| crystal | space group | system | method | remark | calculated electronic band gap [eV] | observed |
|---|---|---|---|---|---|---|
| SnSi₂Ge₆C | Cm | - | r²SCAN | - | 0.00 | - |
| Ti₃Ir₂NiIn₂Al | Amm2 | - | HSE12 | - | 0.00 | - |
| InGaAl₁₀N₁₀As₂ | P1 | - | HSE | doubtful | 0.27 | - |
| Ti₈In | I4/mmm | (001)-oriented surface, 7.8 Å film | HISS | - | 0.00 | - |
| β-thorium disilicide | - | (112̄0)-oriented surface, 12.3 Å film | r2SCAN+SOC | - | 0.00 | bulk ThSi2 (β, P6/mmm): band gap 0 eV (a metal, no gap) |
| Sn₄PtS₉Se | Cm | nanosheet, 2 layers | HISS | - | 2.64 | - |
| Ti₃Zn₂O | P4₁32 | - | r²SCAN | - | 0.00 | - |
| ZnInNO | Pmc2₁ | (010)-oriented surface, 17.4 Å film | HISS+SOC | - | 1.56 | - |